| formula | space group | system | method | remark | DOS near E_F (about ±0.4 eV) [states/eV per atom] |
|---|---|---|---|---|---|
| In2Se | P63/mmc | Pb substituting for In, 1 in 16 | r2SCAN+SOC | - | 0.327 |
| Ti5Nb5Si6 | Cm | neutral Nb vacancy (V(Nb)) (next to 6 Nb, 5 Si and 4 Ti), supercell of 48 atoms | PBEsol | - | 0.744 |
| Co2AlGe | P4/mmm | In substituting for Ge, 1 in 8 | HSE06 | doubtful: the cells may be in different spin or electronic states, so their differences needn't come from the stated change | 0.242 |
| Pd5S2 | P-1 | - | rev-vdW-DF2 | - | 0.621 |
| Heusler TiCu2Al | - | substitutional Ag impurity at the Cu site (Ag(Cu)), 1 out of 16 | r²SCAN | - | 0.411 |
| C15 TiCo2 | Fd-3m | substitutional Nb impurity at the Co site (Nb(Co)), 1 out of 16 | r2SCAN+rVV10 | - | 1.284 |
| Ta3Sn | Pm-3n | Cu substituting for Ta, 1 in 24 | PBEsol | - | 0.826 |
| Mg2ZnIn8 | P4/mmm | - | r²SCAN | - | 0.412 |
| Ca2Pt3Sn | R-3m | substitutional Pd impurity at the Pt site (Pd(Pt)), 1 out of 12 | LDA | - | 0.443 |
| Sr4SbP2 | I-42d | substitutional In impurity at the Sb site (In(Sb)), 1 out of 4 | PBEsol | - | 0.377 |
| Hf12Ta8Ga11Ge | Amm2 | - | HSE06 | - | 0.320 |
| Sc4BiS3 | Pmmm | - | PBEsol | - | 0.507 |
| Ba3LaTi4O12 | P4/mmm | substitutional Sr impurity at the Ba site (Sr(Ba)) (site 2 of 3), 1 out of 6 | HSE12 | - | 0.165 |
| MgSc2Ge2 | P4/mbm | neutral Mg vacancy (V(Mg)), supercell of 30 atoms | PBEsol | - | 0.462 |
| Y4RuCu2Zn | R-3m | - | r²SCAN | - | 0.628 |
| RuRh3Al4 | Pmmm | - | HISS | - | 0.126 |